First-principles data

Compound	Symmetry	Theory	Average volume per atom [Å³/atom]
CsKFeGeTe4	I222	r2SCAN+rVV10	34.4
Au2HgSiTe4	I-42m	optB88-vdW	31.9
WRuPtNi	I-4m2	optB86b-vdW	13.8
ZnVGe	P4/nmm	BLYP	16.1